Simulation summary

When LaAuInGa2 (Imm2) is calculated with DFT (PBEsol), the energy of formation is -0.63 eV per atom.
We ran r2SCAN meta-GGA on BaNi2Si (R-3m) and found that its energy of formation is -0.44 eV per atom.
When a free-standing 2D crystal of Sn4PtS3Se7 (Cm) (1 layer) is calculated with HSE06 hybrid DFT (remark: doubtful: it includes the strain energy of another functional's geometry), the energy of formation is -0.42 eV per atom.
We ran HSE06 hybrid DFT on PtSnS (Pca21) and found that its energy of formation is -0.70 eV per atom.
When Li2SnF6 (P321) is calculated with r2SCAN meta-GGA, the energy of formation is -2.96 eV per atom.
When HfNbCN (P3m1) is calculated with r²SCAN+SOC (remark: doubtful: it includes the strain energy of another functional's geometry), the energy of formation is -1.21 eV per atom.
When Ba2Pd6AlSb (R-3m) is calculated with r²SCAN+SOC (remark: doubtful: it includes the strain energy of another functional's geometry), the energy of formation is -0.68 eV per atom.
When YScGa (P4/nmm) is calculated with DFT-LDA (remark: doubtful: it includes the strain energy of another functional's geometry), the energy of formation is -0.45 eV per atom.
When ordered Y2Co2In0.5Ga0.5 (P4/m) is calculated with HSE06 hybrid DFT (remark: doubtful: it relaxed to a cell whose proportions differ from the given one's by over 8%), the energy of formation is -0.42 eV per atom.
When Pt3S2O2 (P4232) is calculated with DFT (PBEsol), the energy of formation is -0.12 eV per atom.
When CoNiAs (F-43m) is calculated with HSE06 hybrid DFT (remark: doubtful: it includes the strain energy of another functional's geometry), the energy of formation is -0.01 eV per atom.
We ran HSE06 hybrid DFT on BaIr4Si4 (I4/m) (remark: doubtful: it includes the strain energy of another functional's geometry) and found that its energy of formation is -0.88 eV per atom.
We ran DFT (PBEsol) on LaCrCl5F (I4mm) and found that its energy of formation is -1.93 eV per atom.
When CuSbS3 (C2/m) is calculated with HSE06 hybrid DFT, the energy of formation is -0.09 eV per atom.
When Co5CuGa4 (P4/mmm) is calculated with BEEF-vdW (remark: doubtful: it includes the strain energy of another functional's geometry), the energy of formation is -0.14 eV per atom.
We ran HSE06 hybrid DFT on Sr2YAgSe4 (P2/m) and found that its energy of formation is -1.79 eV per atom.
When Sn3AsTe2 (C2/m) is calculated with DFT (PBEsol), the energy of formation is -0.19 eV per atom.
When MgCuInTe3 (Cm) is calculated with DFT-LDA (remark: doubtful: it includes the strain energy of another functional's geometry), the energy of formation is -0.39 eV per atom.
When a free-standing 2D crystal of HfZrTaS6 (P312) (1 layer) is calculated with TM (remark: doubtful: it includes the strain energy of another functional's geometry), the energy of formation is -1.41 eV per atom.
When HfNi2Si2 (P4/nmm) is calculated with HSE06 hybrid DFT (remark: doubtful: it includes the strain energy of another functional's geometry), the energy of formation is -0.79 eV per atom.
We ran DFT (PBEsol) on Y6In3O2 (I4/mmm) and found that its energy of formation is -1.38 eV per atom.
When Cr2Ag2SbS6 (C2/m) is calculated with DFT (PBEsol), the energy of formation is -0.41 eV per atom.
We ran r²SCAN+rVV10 on SrPd4Si4 (I4/m) (remark: doubtful: it includes the strain energy of another functional's geometry) and found that its energy of formation is -0.65 eV per atom.
We ran SOGGA11 on PtNi2Te3Se2S (P1) (remark: doubtful: it includes the strain energy of another functional's geometry) and found that its energy of formation is -0.25 eV per atom.
We ran mBEEF on NbVP8 (C2) (remark: doubtful: it includes the strain energy of another functional's geometry) and found that its energy of formation is -0.32 eV per atom.
We ran DFT (PBEsol) on Al2B2N3As (Cm) and found that its energy of formation is -0.60 eV per atom.
We ran PET-OMat-S (machine-learned potential) on Ga3PAs2 (Pm) and found that its energy of formation is -0.35 eV per atom.
When MgHfTiO5 (Cmc21) is calculated with SevenNet-0 (machine-learned potential), the energy of formation is -3.19 eV per atom.
We ran DFT (PBEsol) on MgY2HfO6 (P21/c) and found that its energy of formation is -3.43 eV per atom.
We ran r2SCAN meta-GGA on MoMn2Al (P4/mmm) (remark: doubtful) and found that its energy of formation is -0.10 eV per atom.
We ran PET-OMat-S (machine-learned potential) on CrSi2 (Fddd) and found that its energy of formation is -0.32 eV per atom. When CrSi2 (P6222) is measured, the formation enthalpy is -80 kJ/mol (298 K).
When ilmenite-type MgGeO3 (R-3) is calculated with SevenNet-0 (machine-learned potential), the energy of formation is -2.16 eV per atom. As measured, MgGeO3 (phase not stated) has a formation enthalpy of -1208.3 kJ/mol (298 K).